Calculated properties

MoRh$_{2}$Al$_{3}$ (space group P4/mmm, tetragonal) by PBEsol -> mean atomic volume 13.7 Å³ per atom
CsAuSeS (space group Pmc2$_{1}$, orthorhombic), 2/2 SL by MACE-MPA-0 (machine-learned potential) -> θ$_{D}$ from elastic constants 131.6 K
AgAuF$_{4}$ (silver tetrafluoroaurate) (space group Pmmn, orthorhombic), 2/2 SL by SCAN+rVV10 -> DOS within ~0.4 eV of E$_{F}$ 0.422 states/eV per atom
Hf2ZrTiN2 (space group P2/m), 2 + 2 superlattice by PBEsol -> calculated E$_{gap}$ 0.00 eV